Computed values

At the harmonic transition-state theory on rev-vdW-DF2 level, the reaction CH₃C* + O* → CH₂C* + OH* on the Ir(211) surface (remark: this method missed its lab check on barriers) shows a lg(k_f/s⁻¹) at 200 °C, site-normalised, unit coverages of -0.4, a lg(k_f/s⁻¹) at 300 °C, site-normalised, unit coverages of 1.8, a lg(k_f/s⁻¹) at 400 °C, site-normalised, unit coverages of 3.4 and a log10 k_b (s⁻¹ per site, unit coverages) at 300 °C of 3.3.

At the harmonic transition-state theory on r2SCAN+rVV10//rev-vdW-DF2 level, the reaction MoCp(CO)2(NO)* → MoCp(CO)2* + NO* on Mo(110) precovered with 11.4 H per nm² (cell cross-section 1.75 nm^2) (remark: the same calculation in rev-vdW-DF2 missed its lab check on clean surfaces' barriers; an adsorbed state may be short-lived; only an estimate, as no saddle converged; may be too fast, as any rise to the separated fragments isn't counted) shows a log10(k_f/s⁻¹) at 200 °C of 6.1, a log10(k_f/s⁻¹) at 300 °C of 7.3 and a log10(k_f/s⁻¹) at 400 °C of 8.2.

At the harmonic transition-state theory on r2SCAN+rVV10//rev-vdW-DF2 level, the reaction Rh(cod)* + O* → Rh* + cyclo[CH(O)CH2CH2CHCHCH2CH2CH]* on Rh(111) (cod: 1,5-cyclooctadiene) (remark: the same calculation in rev-vdW-DF2 missed its lab check on barriers; a much lower path may exist; only an estimate, as no saddle converged; the slab's lower magnetic state isn't used) shows a lg(k_f/s⁻¹) at 200 °C, site-normalised, unit coverages of -14.7, a lg(k_f/s⁻¹) at 300 °C, site-normalised, unit coverages of -10.1, a lg(k_f/s⁻¹) at 400 °C, site-normalised, unit coverages of -6.9 and a log10 k_b (s⁻¹ per site, unit coverages) at 300 °C of 3.5.

At the harmonic transition-state theory on optB88-vdW//rev-vdW-DF2 level, cyclo[CCHCH(O)CH₂CH₂CH]* + O* → cyclo[CCCH₂CH₂CH(O)CH]* + OH* on Ru(0001) (remark: the same calculation in rev-vdW-DF2 missed its lab check on barriers) shows a lg(k_f/s⁻¹) at 200 °C, site-normalised, unit coverages of -1.7, a lg(k_f/s⁻¹) at 300 °C, site-normalised, unit coverages of 0.9, a lg(k_f/s⁻¹) at 400 °C, site-normalised, unit coverages of 2.8 and a log10 k_b (s⁻¹ per site, unit coverages) at 300 °C of 5.5.

According to harmonic transition-state theory on r2SCAN+rVV10//rev-vdW-DF2, loss of one F atom from adsorbed SiH₂F₂ to the surface, forming SiH₂F* and F*, on Si-terminated Mo₃Si(110) (remark: the same calculation in rev-vdW-DF2 missed its lab check on barriers) has a log10(k_f/s⁻¹) at 200 °C of 5.2, a log10(k_f/s⁻¹) at 300 °C of 6.5, a log10(k_f/s⁻¹) at 400 °C of 7.5, a log10 k_b (s⁻¹ per site, unit coverages) at 300 °C of 11.8 and a log10 of the reactive sticking coefficient at 300 °C of 0.0.

At the harmonic transition-state theory on RPBE//rev-vdW-DF2 level, the reaction SiF* + H* → HF* + Si* on Si-terminated TaSi2(10-12) shows a lg(k_f/s⁻¹) at 200 °C, site-normalised, unit coverages of -9.0, a lg(k_f/s⁻¹) at 300 °C, site-normalised, unit coverages of -5.1, a lg(k_f/s⁻¹) at 400 °C, site-normalised, unit coverages of -2.4 and a log10 k_b (s⁻¹ per site, unit coverages) at 300 °C of 5.0.

At the harmonic transition-state theory on optB88-vdW//rev-vdW-DF2 level, loss of one F atom from adsorbed MoF₃ to the surface, forming MoF₂* and F*, on Si-terminated Mo₅Si₃(110) (remark: the same calculation in rev-vdW-DF2 missed its lab check on barriers) shows a log10(k_f/s⁻¹) at 200 °C of 11.1, a log10(k_f/s⁻¹) at 300 °C of 11.4, a log10(k_f/s⁻¹) at 400 °C of 11.7 and a log10 k_b (s⁻¹ per site, unit coverages) at 300 °C of 7.8.

At the harmonic transition-state theory on optB88-vdW//rev-vdW-DF2 level, the reaction NH₃* + I* → NH₂* + HI* on Si-terminated NiSi₂(111) (remark: the same calculation in rev-vdW-DF2 missed its lab check on barriers; a lower minimum lies just before the saddle) shows a lg(k_f/s⁻¹) at 200 °C, site-normalised, unit coverages of 4.4, a lg(k_f/s⁻¹) at 300 °C, site-normalised, unit coverages of 6.2 and a lg(k_f/s⁻¹) at 400 °C, site-normalised, unit coverages of 7.4.

According to harmonic transition-state theory on rev-vdW-DF2, the reaction CF3* → CF2* + F* on Cu(111) (remark: this method missed its lab check on barriers) has a log10(k_f/s⁻¹) at 200 °C of 8.0, a log10(k_f/s⁻¹) at 300 °C of 8.9, a log10(k_f/s⁻¹) at 400 °C of 9.5 and a log10 k_b (s⁻¹ per site, unit coverages) at 300 °C of 10.5.

According to harmonic transition-state theory on optB88-vdW//rev-vdW-DF2, C₂H₅* dissociation into CH₃CH* + H* on ScSi(010) (Sc/Si termination, c < a < b setting) (remark: the same calculation in rev-vdW-DF2 missed its lab check on barriers) has a log10(k_f/s⁻¹) at 200 °C of -2.5, a log10(k_f/s⁻¹) at 300 °C of 0.2, a log10(k_f/s⁻¹) at 400 °C of 2.2 and a log10 k_b (s⁻¹ per site, unit coverages) at 300 °C of 5.9.

At the harmonic transition-state theory on optB88-vdW//rev-vdW-DF2 level, the reaction cyclo[CH2CH2CH2CH2CH2CH]* → cyclo[CH2CH2CH2CH2CHCH]* + H* on Si-terminated TiSi(210) (axes b < c < a) (remark: the same calculation in rev-vdW-DF2 missed its lab check on barriers) shows a log10(k_f/s⁻¹) at 200 °C of 6.1, a log10(k_f/s⁻¹) at 300 °C of 7.5, a log10(k_f/s⁻¹) at 400 °C of 8.5 and a log10 k_b (s⁻¹ per site, unit coverages) at 300 °C of 7.6.

According to harmonic transition-state theory on r2SCAN+rVV10//rev-vdW-DF2, the reaction AlH(iPr-amd)* → AlH* + iPr-amd* on Al-terminated θ-CuAl2(001) (iPr-amd: N,N'-diisopropylacetamidinate) (remark: the same calculation in rev-vdW-DF2 missed its lab check on barriers; the saddle has no imaginary mode on a rigid slab) has a log10(k_f/s⁻¹) at 200 °C of 2.4, a log10(k_f/s⁻¹) at 300 °C of 4.3, a log10(k_f/s⁻¹) at 400 °C of 5.7 and a log10 k_b (s⁻¹ per site, unit coverages) at 300 °C of 2.7.